{"compound": "reaction Al(CH3)3* → Al(CH3)2* + CH3* on Al/Ni-terminated NiAl(110) precovered with 4.3 CO per nm²", "system": "simulation cell of 0.94 nm² in the surface plane", "method": "harmonic transition-state theory on RPBE//rev-vdW-DF2", "remark": "may be too fast, as any rise to the separated fragments isn't counted", "common logarithm of the reaction probability per surface collision from the gas phase at 300 °C, layer blocking not included": -11.1}